Relaxed structures from a DFT study of interstitial He at the 1/2⟨110⟩ 60° dislocation in Pt (Fm-3m)

They can include metastable forms and reference structures, such as a clean host or a free molecule. Learned potentials proposed many of the starting structures, and made any amorphous part.

The defect in the dipole's cell (HePt630), relaxed in PBEsol with the first 423 atoms held:
631
Lattice="42.2779 0 -0.6929 1.1936 27.1104 0.6847 0 0 8.3149" pbc="T T T"
Pt 19.886 1.14 -0.294
Pt 40.86 10.074 -0.264
Pt 42.398 12.442 -0.335
Pt 14.929 1.365 -0.198
Pt 28.166 5.28 -0.194
Pt 23.306 5.441 -0.23
Pt 25.012 7.633 -0.173
Pt 39.349 7.726 -0.17
Pt 36.134 9.88 -0.16
Pt 41.211 3.319 -0.053
Pt 33.006 5.25 -0.098
Pt 37.839 5.403 -0.083
Pt 29.799 7.508 -0.136
Pt 34.577 7.553 -0.115
Pt 31.403 9.778 -0.118
Pt 26.667 9.852 -0.117
Pt 39.685 1.034 0.012
Pt 23.578 12.271 -0.046
Pt 20.491 14.74 0.061
Pt 6.497 8.136 0.16
Pt 19.104 19.406 0.208
Pt 20.867 21.591 0.25
Pt 3.283 10.302 0.276
Pt 1.832 7.935 0.397
Pt 19.376 26.111 0.375
Pt 3.902 3.552 0.641
Pt 0.425 5.613 0.55
Pt 2.385 1.282 0.67
Pt 5.384 5.79 0.67
Pt 7.409 1.505 0.841
Pt 17.409 1.259 1.143
Pt 24.053 3.176 1.091
Pt 40.049 12.33 1.115
Pt 41.607 14.702 1.062
Pt 12.444 1.446 1.191
Pt 19.124 3.394 1.151
Pt 9.064 3.68 1.159
Pt 30.59 5.237 1.244
Pt 25.738 5.352 1.16
Pt 20.866 5.542 1.173
Pt 15.929 5.752 1.247
Pt 27.405 7.556 1.227
Pt 22.625 7.728 1.214
Pt 41.734 7.829 1.162
Pt 38.498 9.97 1.181
Pt 14.135 3.605 1.255
Pt 35.419 5.313 1.308
Pt 40.266 5.507 1.277
Pt 10.762 5.854 1.346
Pt 32.19 7.507 1.269
Pt 36.963 7.631 1.253
Pt 17.899 7.949 1.26
Pt 13.284 8.148 1.343
Pt 29.034 9.793 1.27
Pt 33.769 9.811 1.255
Pt 24.306 9.941 1.27
Pt 19.616 10.17 1.302
Pt 42.171 1.156 1.377
Pt 38.747 3.204 1.353
Pt 8.763 8.133 1.436
Pt 14.958 10.408 1.369
Pt 21.236 12.392 1.36
Pt 16.558 12.638 1.411
Pt 22.828 14.614 1.423
Pt 2.049 26.11 1.411
Pt 7.009 26.345 1.436
Pt 10.299 10.499 1.458
Pt 11.866 12.784 1.473
Pt 18.149 14.861 1.467
Pt 13.451 15.044 1.499
Pt 8.742 15.061 1.545
Pt 19.773 17.083 1.526
Pt 15.062 17.283 1.539
Pt 10.327 17.362 1.539
Pt 7.154 19.589 1.536
Pt 3.893 21.74 1.505
Pt 8.726 21.892 1.52
Pt 5.439 24.047 1.453
Pt 5.625 10.413 1.583
Pt 7.17 12.741 1.56
Pt 4.032 14.919 1.631
Pt 5.595 17.263 1.58
Pt 2.381 19.417 1.591
Pt 16.719 19.502 1.596
Pt 11.931 19.631 1.558
Pt 13.566 21.857 1.617
Pt 10.327 24.161 1.561
Pt 4.186 8.041 1.68
Pt 0.937 10.184 1.742
Pt 2.468 12.557 1.679
Pt 0.869 17.07 1.684
Pt 18.426 21.693 1.653
Pt 20.14 23.853 1.695
Pt 15.229 24.049 1.711
Pt 21.849 25.993 1.715
Pt 11.971 26.372 1.709
Pt 16.908 26.219 1.792
Pt 2.878 5.714 1.933
Pt 1.406 3.435 2.005
Pt 4.893 1.414 2.082
Pt 6.46 3.672 2.175
Pt 42.398 12.442 2.437
Pt 19.886 1.14 2.478
Pt 9.943 1.492 2.474
Pt 21.594 3.28 2.498
Pt 23.306 5.441 2.541
Pt 40.859 10.074 2.507
Pt 14.929 1.365 2.573
Pt 16.637 3.508 2.587
Pt 28.166 5.28 2.577
Pt 18.411 5.65 2.59
Pt 8.079 5.824 2.644
Pt 29.799 7.508 2.636
Pt 25.012 7.633 2.599
Pt 39.349 7.726 2.602
Pt 20.252 7.835 2.617
Pt 36.134 9.88 2.612
Pt 41.211 3.319 2.719
Pt 11.615 3.668 2.662
Pt 33.006 5.25 2.674
Pt 37.839 5.403 2.688
Pt 13.394 5.828 2.683
Pt 34.577 7.553 2.657
Pt 15.576 8.061 2.684
Pt 31.403 9.778 2.654
Pt 26.667 9.852 2.654
Pt 21.955 10.049 2.667
Pt 17.285 10.295 2.717
Pt 23.578 12.271 2.726
Pt 39.685 1.034 2.783
Pt 11.017 8.177 2.773
Pt 12.629 10.482 2.798
Pt 18.898 12.518 2.77
Pt 14.214 12.732 2.826
Pt 20.491 14.74 2.833
Pt 2.986 23.939 2.84
Pt 4.534 26.236 2.789
Pt 6.497 8.136 2.932
Pt 7.97 10.47 2.898
Pt 9.519 12.784 2.899
Pt 15.803 14.967 2.87
Pt 11.096 15.078 2.904
Pt 17.423 17.193 2.923
Pt 7.96 17.331 2.938
Pt 12.695 17.344 2.923
Pt 4.767 19.512 2.939
Pt 9.541 19.634 2.925
Pt 1.466 21.637 2.916
Pt 6.312 21.83 2.886
Pt 11.142 21.902 2.95
Pt 7.883 24.131 2.87
Pt 9.486 26.403 2.935
Pt 3.283 10.302 3.048
Pt 4.817 12.664 3.001
Pt 6.387 15.004 2.968
Pt 3.231 17.173 3.01
Pt 19.104 19.406 2.98
Pt 14.325 19.58 2.967
Pt 20.867 21.591 3.021
Pt 15.994 21.783 3.035
Pt 12.779 24.121 3.044
Pt 1.679 14.814 3.077
Pt 17.681 23.958 3.103
Pt 19.376 26.111 3.147
Pt 1.832 7.935 3.169
Pt 14.443 26.308 3.173
Pt 0.425 5.613 3.322
Pt 2.385 1.282 3.441
Pt 3.902 3.552 3.412
Pt 5.385 5.79 3.442
Pt 7.409 1.505 3.613
Pt 41.607 14.702 3.833
Pt 17.409 1.259 3.915
Pt 24.053 3.176 3.863
Pt 19.124 3.394 3.923
Pt 9.064 3.68 3.931
Pt 25.738 5.352 3.931
Pt 20.866 5.543 3.944
Pt 41.734 7.829 3.933
Pt 40.049 12.33 3.886
Pt 12.444 1.446 3.963
Pt 14.135 3.605 4.027
Pt 30.59 5.237 4.016
Pt 40.266 5.507 4.048
Pt 15.929 5.752 4.018
Pt 32.19 7.507 4.04
Pt 27.405 7.556 3.998
Pt 36.963 7.631 4.025
Pt 22.625 7.728 3.986
Pt 17.9 7.949 4.032
Pt 29.034 9.793 4.042
Pt 33.769 9.811 4.026
Pt 24.306 9.941 4.042
Pt 38.498 9.97 3.953
Pt 42.171 1.156 4.149
Pt 38.747 3.204 4.125
Pt 35.419 5.313 4.079
Pt 10.763 5.854 4.118
Pt 13.284 8.148 4.114
Pt 19.616 10.17 4.074
Pt 14.958 10.408 4.14
Pt 21.236 12.392 4.132
Pt 8.763 8.133 4.208
Pt 10.299 10.499 4.23
Pt 16.558 12.638 4.183
Pt 11.866 12.784 4.245
Pt 22.828 14.614 4.195
Pt 18.149 14.861 4.239
Pt 5.439 24.047 4.225
Pt 2.049 26.11 4.182
Pt 7.009 26.345 4.208
Pt 7.17 12.741 4.331
Pt 13.451 15.044 4.271
Pt 8.742 15.061 4.316
Pt 19.773 17.083 4.298
Pt 15.062 17.283 4.311
Pt 10.327 17.362 4.311
Pt 7.153 19.589 4.308
Pt 11.931 19.631 4.33
Pt 3.893 21.74 4.277
Pt 8.726 21.892 4.292
Pt 10.327 24.161 4.332
Pt 5.625 10.413 4.355
Pt 2.468 12.557 4.45
Pt 4.032 14.919 4.403
Pt 5.595 17.263 4.352
Pt 2.381 19.417 4.362
Pt 16.719 19.502 4.367
Pt 18.426 21.693 4.425
Pt 13.566 21.857 4.389
Pt 4.186 8.041 4.452
Pt 0.937 10.184 4.514
Pt 0.869 17.07 4.456
Pt 20.14 23.853 4.467
Pt 15.229 24.049 4.482
Pt 21.849 25.992 4.487
Pt 11.971 26.372 4.48
Pt 16.908 26.219 4.564
Pt 2.878 5.714 4.705
Pt 1.406 3.435 4.777
Pt 4.894 1.414 4.854
Pt 6.46 3.672 4.947
Pt 19.886 1.14 5.25
Pt 9.943 1.492 5.246
Pt 42.398 12.442 5.208
Pt 14.929 1.365 5.345
Pt 21.594 3.28 5.27
Pt 28.166 5.28 5.349
Pt 23.306 5.441 5.313
Pt 40.859 10.074 5.279
Pt 16.638 3.508 5.359
Pt 11.615 3.668 5.433
Pt 33.006 5.25 5.445
Pt 18.412 5.65 5.362
Pt 8.079 5.824 5.416
Pt 29.799 7.508 5.408
Pt 25.012 7.633 5.37
Pt 34.577 7.553 5.428
Pt 39.349 7.726 5.373
Pt 20.252 7.835 5.389
Pt 31.403 9.778 5.425
Pt 26.667 9.852 5.426
Pt 36.134 9.88 5.384
Pt 21.955 10.049 5.439
Pt 41.211 3.319 5.491
Pt 37.839 5.403 5.46
Pt 13.394 5.828 5.455
Pt 15.576 8.061 5.456
Pt 11.017 8.177 5.545
Pt 17.285 10.295 5.489
Pt 23.578 12.271 5.498
Pt 18.898 12.518 5.542
Pt 39.685 1.034 5.555
Pt 12.629 10.482 5.569
Pt 14.214 12.732 5.597
Pt 20.491 14.74 5.604
Pt 15.803 14.967 5.641
Pt 2.986 23.939 5.612
Pt 7.883 24.131 5.642
Pt 4.534 26.236 5.56
Pt 6.497 8.136 5.703
Pt 7.97 10.47 5.67
Pt 9.519 12.784 5.67
Pt 6.387 15.004 5.739
Pt 11.096 15.078 5.675
Pt 17.423 17.193 5.695
Pt 7.96 17.331 5.71
Pt 12.695 17.344 5.695
Pt 4.767 19.512 5.711
Pt 9.541 19.634 5.697
Pt 14.325 19.58 5.739
Pt 1.465 21.637 5.688
Pt 6.312 21.83 5.658
Pt 11.142 21.902 5.722
Pt 9.486 26.403 5.706
Pt 3.283 10.302 5.819
Pt 4.817 12.664 5.772
Pt 1.679 14.814 5.848
Pt 3.231 17.173 5.782
Pt 19.104 19.406 5.751
Pt 20.867 21.591 5.793
Pt 15.994 21.783 5.807
Pt 12.779 24.121 5.815
Pt 1.832 7.935 5.94
Pt 17.68 23.958 5.875
Pt 19.376 26.111 5.919
Pt 14.443 26.308 5.944
Pt 0.425 5.613 6.093
Pt 2.385 1.282 6.213
Pt 3.902 3.552 6.184
Pt 5.385 5.79 6.213
Pt 7.409 1.505 6.384
Pt 24.053 3.176 6.634
Pt 41.607 14.702 6.605
Pt 17.409 1.259 6.687
Pt 12.444 1.446 6.735
Pt 19.124 3.394 6.695
Pt 9.064 3.68 6.702
Pt 25.738 5.352 6.703
Pt 20.866 5.543 6.716
Pt 41.734 7.829 6.705
Pt 38.498 9.97 6.725
Pt 40.049 12.33 6.658
Pt 14.135 3.605 6.798
Pt 30.59 5.237 6.788
Pt 40.266 5.507 6.82
Pt 15.929 5.752 6.79
Pt 32.19 7.507 6.812
Pt 27.405 7.556 6.77
Pt 36.963 7.631 6.797
Pt 22.625 7.728 6.758
Pt 17.9 7.949 6.803
Pt 29.034 9.793 6.814
Pt 33.769 9.811 6.798
Pt 24.306 9.941 6.814
Pt 19.616 10.17 6.846
Pt 42.171 1.156 6.921
Pt 38.747 3.204 6.897
Pt 35.419 5.313 6.851
Pt 10.762 5.854 6.889
Pt 13.284 8.148 6.886
Pt 14.958 10.408 6.912
Pt 21.236 12.392 6.904
Pt 8.763 8.133 6.98
Pt 10.299 10.499 7.002
Pt 16.558 12.638 6.954
Pt 11.866 12.784 7.017
Pt 22.828 14.614 6.966
Pt 18.149 14.861 7.011
Pt 13.451 15.044 7.042
Pt 3.893 21.74 7.048
Pt 5.439 24.047 6.996
Pt 2.049 26.11 6.954
Pt 7.009 26.345 6.979
Pt 5.625 10.413 7.126
Pt 7.17 12.741 7.103
Pt 8.742 15.061 7.088
Pt 19.773 17.083 7.07
Pt 5.595 17.263 7.123
Pt 15.062 17.283 7.083
Pt 10.327 17.362 7.083
Pt 2.381 19.417 7.134
Pt 16.719 19.502 7.139
Pt 7.153 19.589 7.08
Pt 11.931 19.631 7.101
Pt 8.726 21.892 7.063
Pt 10.327 24.161 7.104
Pt 4.186 8.041 7.224
Pt 2.468 12.557 7.222
Pt 4.032 14.919 7.174
Pt 0.869 17.07 7.227
Pt 18.426 21.693 7.196
Pt 13.566 21.857 7.16
Pt 20.14 23.853 7.239
Pt 0.937 10.184 7.286
Pt 15.229 24.049 7.254
Pt 21.849 25.992 7.259
Pt 16.908 26.219 7.336
Pt 11.971 26.372 7.252
Pt 1.406 3.435 7.549
Pt 2.878 5.714 7.477
Pt 4.893 1.414 7.625
Pt 6.46 3.672 7.718
Pt 9.943 1.492 8.018
Pt 21.594 3.28 8.042
Pt 16.637 3.508 8.131
Pt 18.411 5.65 8.134
Pt 11.615 3.668 8.205
Pt 8.079 5.824 8.187
Pt 13.393 5.828 8.227
Pt 20.252 7.835 8.16
Pt 15.576 8.061 8.227
Pt 21.955 10.049 8.211
Pt 11.017 8.177 8.317
Pt 17.285 10.295 8.261
Pt 12.629 10.482 8.341
Pt 18.898 12.518 8.314
Pt 4.533 26.236 8.332
Pt 7.97 10.47 8.442
Pt 14.214 12.732 8.369
Pt 9.519 12.784 8.442
Pt 15.803 14.967 8.413
Pt 11.096 15.078 8.447
Pt 6.312 21.83 8.429
Pt 2.986 23.939 8.384
Pt 7.883 24.131 8.414
Pt 4.817 12.664 8.544
Pt 6.387 15.004 8.511
Pt 17.423 17.193 8.467
Pt 7.96 17.331 8.482
Pt 12.695 17.344 8.467
Pt 4.767 19.512 8.483
Pt 9.541 19.634 8.468
Pt 14.325 19.58 8.511
Pt 1.465 21.637 8.46
Pt 11.142 21.902 8.493
Pt 9.485 26.403 8.478
Pt 1.679 14.814 8.62
Pt 3.231 17.173 8.554
Pt 15.994 21.783 8.578
Pt 17.68 23.958 8.647
Pt 12.779 24.121 8.587
Pt 14.443 26.308 8.716
Pt 24.833 0.921 -0.37
Pt 26.51 3.084 -0.274
Pt 39.262 14.584 -0.261
Pt 29.769 0.733 -0.227
Pt 37.699 12.222 -0.213
Pt 31.397 2.974 -0.124
Pt 28.276 12.091 -0.078
Pt 32.987 12.071 -0.124
Pt 29.863 14.349 -0.056
Pt 34.565 14.387 -0.145
Pt 34.713 0.807 -0.013
Pt 36.287 3.101 -0.034
Pt 25.17 14.494 0.008
Pt 31.434 16.631 -0.044
Pt 26.773 16.723 0.044
Pt 32.955 18.966 -0.03
Pt 22.112 16.956 0.115
Pt 28.448 18.978 0.059
Pt 23.81 19.173 0.151
Pt 25.688 21.384 0.157
Pt 22.601 23.75 0.27
Pt 29.296 25.674 0.259
Pt 24.324 25.891 0.276
Pt 32.67 23.369 0.452
Pt 34.314 25.631 0.629
Pt 39.365 25.881 0.74
Pt 36.496 21.345 0.764
Pt 37.88 23.622 0.771
Pt 42.806 23.827 0.778
Pt 41.32 21.532 0.865
Pt 27.303 0.814 1.048
Pt 22.359 1.026 1.043
Pt 39.908 19.205 1.013
Pt 38.45 16.837 1.135
Pt 28.956 3.003 1.177
Pt 35.344 12.131 1.224
Pt 36.915 14.472 1.186
Pt 35.263 18.972 1.205
Pt 32.238 0.734 1.287
Pt 33.838 3.016 1.323
Pt 30.631 12.056 1.289
Pt 25.923 12.166 1.324
Pt 32.212 14.341 1.289
Pt 33.775 16.63 1.273
Pt 37.216 0.932 1.396
Pt 27.513 14.395 1.363
Pt 29.101 16.641 1.386
Pt 30.719 18.96 1.403
Pt 24.445 16.833 1.469
Pt 26.129 19.063 1.492
Pt 28.052 21.277 1.452
Pt 30.086 23.411 1.547
Pt 21.462 19.287 1.572
Pt 23.264 21.481 1.597
Pt 25.072 23.645 1.602
Pt 26.81 25.776 1.62
Pt 34.072 21.295 1.812
Pt 31.81 25.579 1.821
Pt 35.397 23.549 2.056
Pt 36.894 25.781 2.105
Pt 41.852 25.992 2.121
Pt 40.349 23.717 2.179
Pt 42.278 19.313 2.335
He 32.03 21.258 2.343
Pt 38.892 21.43 2.265
Pt 24.833 0.92 2.401
Pt 40.794 16.958 2.444
Pt 29.774 0.735 2.538
Pt 26.509 3.084 2.495
Pt 39.262 14.585 2.51
Pt 37.56 19.096 2.492
Pt 31.398 2.978 2.646
Pt 32.987 12.072 2.647
Pt 37.698 12.222 2.56
Pt 34.564 14.382 2.63
Pt 36.112 16.72 2.6
Pt 36.293 3.105 2.738
Pt 28.276 12.089 2.694
Pt 29.864 14.344 2.715
Pt 31.439 16.619 2.719
Pt 32.998 18.925 2.701
Pt 34.745 0.832 2.758
Pt 25.17 14.496 2.78
Pt 26.775 16.725 2.816
Pt 28.427 18.96 2.836
Pt 22.112 16.955 2.887
Pt 23.802 19.169 2.926
Pt 25.647 21.373 2.934
Pt 27.573 23.529 2.938
Pt 30.198 21.175 2.993
Pt 22.607 23.749 3.043
Pt 29.311 25.662 3.034
Pt 24.328 25.889 3.047
Pt 32.84 23.482 3.214
Pt 34.402 25.702 3.401
Pt 37.874 23.614 3.55
Pt 39.375 25.878 3.516
Pt 36.408 21.355 3.566
Pt 41.316 21.53 3.64
Pt 42.806 23.825 3.552
Pt 27.304 0.825 3.815
Pt 22.359 1.026 3.815
Pt 39.907 19.206 3.787
Pt 28.959 3.007 3.948
Pt 38.45 16.841 3.906
Pt 35.343 12.133 3.997
Pt 36.915 14.474 3.959
Pt 35.239 19 4.003
Pt 32.259 0.757 4.063
Pt 33.846 3.022 4.098
Pt 30.63 12.056 4.06
Pt 25.924 12.166 4.095
Pt 32.212 14.34 4.064
Pt 27.515 14.397 4.134
Pt 33.772 16.64 4.06
Pt 37.213 0.924 4.173
Pt 29.103 16.636 4.159
Pt 24.444 16.833 4.242
Pt 30.729 18.906 4.177
Pt 26.125 19.06 4.277
Pt 21.464 19.29 4.345
Pt 28.004 21.275 4.339
Pt 30.187 23.458 4.323
Pt 23.277 21.485 4.38
Pt 25.087 23.646 4.377
Pt 26.818 25.783 4.389
Pt 33.824 21.331 4.584
Pt 31.851 25.638 4.592
Pt 35.352 23.519 4.839
Pt 36.879 25.763 4.886
Pt 41.847 25.99 4.894
Pt 38.859 21.431 5.031
Pt 40.335 23.712 4.953
Pt 42.279 19.314 5.106
Pt 24.832 0.923 5.173
Pt 40.796 16.957 5.215
Pt 29.777 0.745 5.313
Pt 26.51 3.085 5.269
Pt 37.699 12.221 5.33
Pt 39.263 14.586 5.281
Pt 37.55 19.104 5.265
Pt 31.401 2.98 5.421
Pt 32.986 12.073 5.42
Pt 34.564 14.39 5.402
Pt 36.113 16.729 5.369
Pt 34.727 0.816 5.532
Pt 36.293 3.103 5.512
Pt 28.276 12.09 5.466
Pt 29.864 14.345 5.489
Pt 31.438 16.625 5.499
Pt 32.965 18.987 5.488
Pt 25.17 14.493 5.552
Pt 26.771 16.72 5.589
Pt 28.444 18.977 5.612
Pt 31.173 21.275 5.574
Pt 22.111 16.956 5.659
Pt 23.811 19.175 5.701
Pt 25.714 21.393 5.738
Pt 27.597 23.557 5.71
Pt 22.606 23.752 5.813
Pt 29.318 25.685 5.797
Pt 24.328 25.891 5.817
Pt 32.745 23.45 5.966
Pt 34.346 25.657 6.176
Pt 36.355 21.352 6.337
Pt 37.84 23.599 6.326
Pt 42.802 23.825 6.322
Pt 39.353 25.87 6.289
Pt 41.309 21.53 6.407
Pt 27.303 0.823 6.588
Pt 22.357 1.026 6.587
Pt 39.91 19.202 6.552
Pt 28.958 3.006 6.72
Pt 36.917 14.475 6.728
Pt 38.452 16.837 6.675
Pt 32.242 0.736 6.836
Pt 30.631 12.059 6.833
Pt 35.344 12.136 6.767
Pt 32.214 14.345 6.835
Pt 33.769 16.658 6.822
Pt 35.224 19.008 6.776
Pt 37.195 0.915 6.943
Pt 33.84 3.015 6.869
Pt 25.924 12.166 6.867
Pt 27.516 14.4 6.907
Pt 29.103 16.653 6.929
Pt 30.715 18.958 6.934
Pt 24.444 16.833 7.012
Pt 26.145 19.072 7.042
Pt 28.278 21.311 7.04
Pt 21.467 19.291 7.116
Pt 23.28 21.486 7.141
Pt 30.118 23.456 7.067
Pt 25.072 23.653 7.148
Pt 26.811 25.784 7.16
Pt 33.685 21.308 7.372
Pt 31.808 25.606 7.368
Pt 35.284 23.477 7.618
Pt 40.339 23.717 7.719
Pt 36.835 25.741 7.654
Pt 41.844 25.992 7.663
Pt 38.886 21.429 7.791
Pt 42.278 19.313 7.877
Pt 40.795 16.957 7.988
Pt 37.565 19.086 8.016
Pt 36.114 16.721 8.136
Pt 30.81 21.258 8.311
Pt 27.564 23.544 8.466
